Computed values

When the neutral yttrium vacancy (V_Y) (11-fold site) in yttrium zinc telluride (Y₆ZnTe₂) [P6̄2m] (relative to the pure elements, supercell of 27 atoms) is calculated with DFT-PBEsol, the formation energy E_f is 1.60 eV.

We ran DFT-HSE06 on the neutral nickel vacancy (V_Ni) (14-fold site) in intermetallic RuPt₂Ni₂Al₅ [P4mm] (relative to the pure elements, supercell of 40 atoms) (remark: doubtful: it includes the strain energy of another functional's geometry) and found that its formation energy E_f is 1.45 eV.

When a neutral interstitial argon atom (Arᵢ) in intermetallic Y₅Ru₂Au [Fmmm] (relative to the pure elements, supercell of 32 atoms) is calculated with SevenNet-0 (machine-learned potential), the formation energy E_f is 1.77 eV.

When the neutral barium vacancy (V_Ba) in barium tin nitride (Ba₃SnN) [P6₃/mmc] (relative to the pure elements, supercell of 30 atoms) is calculated with optPBE-vdW (remark: doubtful: it includes the strain energy of another functional's geometry), the formation energy E_f is 2.67 eV.

When a neutral gold-on-zinc antisite defect (Au_Zn) in intermetallic Y₂AuZn [P4/mmm] (relative to the pure elements, supercell of 32 atoms) is calculated with PET-OMat-S (machine-learned potential), the formation energy E_f is -1.03 eV.

We ran N12 on a neutral Cu interstitial in InCr4CoSe8 [F-43m] (28-atom cell, from the pure elements) (remark: doubtful: it includes the strain energy of another functional's geometry) and found that its formation energy E_f is 0.80 eV.

We ran DFT (LDA) on the neutral calcium vacancy (V_Ca) in calcium magnesium platinum phosphide (Ca₂MgPt₇P₃) [I4̄m2] (relative to the pure elements, supercell of 26 atoms) (remark: doubtful: it includes the strain energy of another functional's geometry) and found that its formation energy E_f is 4.82 eV.

We ran SCAN on a neutral Mo vacancy (site 2 of 2) in W3Mo4 [I4/mmm] (35-atom cell, Mo-rich) (remark: doubtful: it includes the strain energy of another functional's geometry) and found that its formation energy E_f is 3.56 eV.

When the neutral copper vacancy (V_Cu) (site 1 of 2) in intermetallic PtCu₆Zn [P4/mmm] (relative to the pure elements, supercell of 32 atoms) is calculated with DFT-r2SCAN, the formation energy E_f is 1.07 eV.

When the neutral zirconium vacancy (V_Zr) (next to 12 Co and 4 Zr) in intermetallic Zr₃Co₈Zn [Cm] (relative to the pure elements, supercell of 36 atoms) is calculated with DFT-PBEsol (remark: doubtful: it relaxed to a cell whose proportions differ from the given one's by over 8%), the formation energy E_f is 2.78 eV.

When a neutral interstitial lithium atom (Liᵢ) in ordered ScP₀.₅As₀.₅ [R3̄m] (relative to the pure elements, supercell of 28 atoms) is calculated with r²SCAN+D3(BJ), the formation energy E_f is 0.54 eV.

When a neutral interstitial hydrogen atom (Hᵢ) in intermetallic BaZnIn₆ [P4/mmm] (relative to the pure elements, supercell of 32 atoms) is calculated with r²SCAN+D3(BJ)-ATM, the formation energy E_f is 0.51 eV.

When a neutral titanium-on-lanthanum antisite defect (Ti_La) (site 2 of 3) in lanthanum titanium oxide (La₃Ti₄O₁₂) [Amm2] (relative to the pure elements, supercell of 38 atoms) is calculated with DFT-PBEsol, the formation energy E_f is 3.88 eV.

We ran DFT-HSE06 on a neutral Ti-on-Ga antisite in TiRhPdGa [I-4m2] (32-atom cell, from the pure elements) (remark: doubtful: it includes the strain energy of another functional's geometry) and found that its formation energy E_f is 1.31 eV.

We ran PET-MAD-S 1.6 (machine-learned potential) on the neutral hafnium vacancy (V_Hf) (11-fold site) in Hf₆SiBi₂ [P31m] (relative to the pure elements, supercell of 27 atoms) and found that its formation energy E_f is 1.84 eV.

We ran DFT-HSE06 on neutral interstitial chlorine (Clᵢ) in lanthanum cobalt chloride (La₄CoCl₅) [C2/m] (relative to the pure elements, supercell of 30 atoms) (remark: doubtful: it includes the strain energy of another functional's geometry) and found that its formation energy E_f is -2.75 eV.

When the neutral nickel vacancy (V_Ni) in calcium nickel copper silicide (CaNiCuSi₂) [I4̄m2] (relative to the pure elements, supercell of 25 atoms) is calculated with SevenNet-l3i5 (machine-learned potential), the formation energy E_f is 1.63 eV.

We ran MACE-MPA-0 (machine-learned potential) on a neutral gold-on-palladium antisite defect (Au_Pd) in intermetallic Pd₂AuSn [P4/mmm] (relative to the pure elements, supercell of 32 atoms) and found that its formation energy E_f is 0.78 eV.

When the neutral chlorine vacancy (V_Cl) in cesium silver chloride (Cs₂AgCl) [Cmcm] (relative to the pure elements, supercell of 40 atoms) is calculated with MACE-MPA-0 (machine-learned potential), the formation energy E_f is 4.34 eV.

When a neutral tin-on-germanium antisite defect (Sn_Ge) (site 1 of 5) in SnGe₅Si₈ [R3m] (relative to the pure elements, supercell of 42 atoms) is calculated with PET-OMat-S (machine-learned potential), the formation energy E_f is 0.43 eV.

When the neutral copper vacancy (V_Cu) (6-fold site) in intermetallic Y₃Cu₇Zn₂ [C2/m] (relative to the pure elements, supercell of 36 atoms) is calculated with MACE-MPA-0 (machine-learned potential), the formation energy E_f is 1.47 eV.

When the neutral titanium vacancy (V_Ti) (site 1 of 2) in Ti₃SiO₈ [P2/m] (relative to the pure elements, supercell of 48 atoms) is calculated with optPBE-vdW (remark: doubtful: it includes the strain energy of another functional's geometry), the formation energy E_f is 14.15 eV.

We ran DFT-r2SCAN on the neutral selenium vacancy (V_Se) in In₂BaS₂Se₂ [Cccm] (relative to the pure elements, supercell of 28 atoms) and found that its formation energy E_f is 2.73 eV.

When a neutral iridium-on-zirconium antisite defect (Ir_Zr) in zirconium iridium phosphide (ZrIr₅P) [P4/mmm] (relative to the pure elements, supercell of 28 atoms) is calculated with DFT-r2SCAN, the formation energy E_f is 4.30 eV.

We ran DFT-HSE06 on the neutral tin vacancy (V_Sn) (site 1 of 2) in ordered Sn₀.₂Ge₀.₄Si₀.₄ [Imm2] (relative to the pure elements, supercell of 30 atoms) (remark: doubtful: it includes the strain energy of another functional's geometry) and found that its formation energy E_f is 3.06 eV.

When the neutral nitrogen vacancy (V_N) in CoCN₂ [P6₃/mmc] (relative to the pure elements, supercell of 32 atoms) is calculated with SevenNet-l3i5 (machine-learned potential), the formation energy E_f is 1.43 eV.

When a neutral Br vacancy in TlBr [Cmcm] (24-atom cell, Br-rich) is calculated with DFT (LDA) (remark: doubtful: it includes the strain energy of another functional's geometry), the formation energy E_f is 3.33 eV.

We ran SCAN on a neutral Pb vacancy (site 4 of 4) in Pb4SnSe4Te [Cm] (30-atom cell, from the pure elements) (remark: doubtful: it includes the strain energy of another functional's geometry) and found that its formation energy E_f is 1.74 eV.

We ran DFT-r2SCAN on a neutral Au interstitial in Au9CuIn2 [P4/mmm] (24-atom cell, from the pure elements) and found that its formation energy E_f is 2.08 eV.

When a neutral Si vacancy (site 2 of 3) in La2Rh3AlSi4 [P-4m2] (30-atom cell, from the pure elements) is calculated with DFT-r2SCAN, the formation energy E_f is 1.88 eV.

When neutral interstitial indium (Inᵢ) in ordered In₀.₇₅Ga₀.₂₅P₀.₂₅Sb₀.₇₅ [P1] (relative to the pure elements, supercell of 32 atoms) is calculated with DFT (LDA) (remark: doubtful: it includes the strain energy of another functional's geometry), the formation energy E_f is 1.38 eV.

When a neutral aluminum-on-rhodium antisite defect (Al_Rh) in intermetallic RhPdCuAl [F4̄3m] (relative to the pure elements, supercell of 32 atoms) is calculated with optB86b-vdW (remark: doubtful: it includes the strain energy of another functional's geometry), the formation energy E_f is 0.98 eV.